Computed values

r2SCAN gives a (10-10)-oriented surface of Co3Sc2Si (P6_3/mmc) a surface energy of 2.04 J/m².
r²SCAN+rVV10 gives O10SeUV2 (P-1) a net moment of 0.00 μB per atom.
r2SCAN predicts that Pd21Rh3Y8 (P-6m2) has a density of 9.87 g/cm³, an energy above competing phases of 38 meV/atom, a cohesive energy of 5.04 eV/atom and a states at Fermi level of 0.48 per eV per atom.
r2SCAN gives a (301)-oriented surface of Pd2Se (Pnma) a work function of 5.09 eV.